Simulation summary

| Compound | Symmetry | System | Method | Remark | Result |
|---|---|---|---|---|---|
| Nb2TiC3 | #12 | - | r²SCAN, with independent particles | - | film's extinction coefficient k at 365 nm 2.52; film's refractive index n at 365 nm 3.76 |
| Ga7PdCa2 | #115 | (110) surface plane | r²SCAN | - | surface energy 0.89 J/m² |
| Al2SeS2 | #109 | (310) surface plane | r²SCAN | - | surface energy 0.52 J/m² |
| BiIn3Te2 | P3m1 | - | HSE06 | without spin-orbit coupling | calculated band gap 0.07 eV |
| AgZn2BO4 | I-42m | - | HSE06 | - | net magnetic moment 0.00 μB per atom |
| Ba11C2N10 | #34 | temperature: 300 | Boltzmann equation in r²SCAN | - | mean width of the phonons, as a share of their frequency, at 300 K by the Boltzmann equation in r2SCAN 34.54 % |
| SnSi | #216 | - | time-dependent r²SCAN | - | main peak of electron energy loss by TDDFT 14.6 eV |
| Ni7As | Fm-3m | - | r²SCAN | - | net magnetic moment 0.49 μB per atom |
| Ge2SeS | #26 | - | TASK | - | calculated excess of the least direct gap over the band gap in TASK 0.04 eV |
| Pt2CuS4 | #10 | - | r²SCAN | - | shear modulus 44 GPa; Young's modulus 116 GPa |
| ZnBa2As2 | #72 | - | HSE06 | - | complexity factor of the holes in HSE06 3.4; hole mass in HSE06, in the lightest direction 0.39 mₑ; hole mass in HSE06, in the heaviest direction 2.21 mₑ; least vertical distance from the holes' band to the next, near its edge, in HSE06 0.04 eV; assured complexity factor of the holes in HSE06 2.8; assured density-of-states mass of the holes in HSE06 1.38 mₑ |
| CsGa3Se2O6F6 | #186 | - | DD-r²SCANH with spin-orbit coupling | - | excess of the least direct gap over the band gap by DD-r2SCANH 0.05 eV |